Computed values

ordered Ta0.5Nb0.5Zn (P4/mmm)
functional: DFT-r2SCAN
principal component of the electric field gradient at the tantalum site: 18.5 ×10²¹ V/m²
tantalum electric field gradient (EFG) asymmetry parameter: 0.00
unsigned quadrupole coupling constant (QCC) of Ta: 1417 MHz
highest Ta NQR frequency: 304 MHz
principal component of the electric field gradient at the niobium site: 7.10 ×10²¹ V/m²
niobium electric field gradient (EFG) asymmetry parameter: 0.00

Zr2TiNi3PdAs4 (Pm)
functional: DFT-r2SCAN
Zr 4d partial density of states at the Fermi level per eV per Zr atom: 0.25
Ti 3d partial density of states at the Fermi level per eV per Ti atom: 0.43
Ni 3d partial density of states at the Fermi level per eV per Ni atom: 0.19
Pd 4d partial density of states at the Fermi level per eV per Pd atom: 0.076
As 4s partial density of states at the Fermi level per eV per As atom: 0.005
As 4p partial density of states at the Fermi level per eV per As atom: 0.069

Ba2Sr4As3F2 (I4/mmm)
functional: r2SCAN+rVV10
reflectance at 450 nm: 31 %
reflectance at 550 nm: 25 %
reflectance at 633 nm: 23 %
reflectance at 650 nm: 22 %

Mg8Au2Al (Imm2)
functional: DFT-r2SCAN
intraband plasma frequency: 5.52 eV
v_F,rms: 8.89 ×10⁵ m/s
ρ·λ: 15.3 ×10⁻¹⁶ Ω m²
plasma frequency along the direction where it is lowest: 5.22 eV
highest plasma frequency ω_p in any direction: 5.90 eV
ρλ along the most favorable axis: 13.8 ×10⁻¹⁶ Ω m²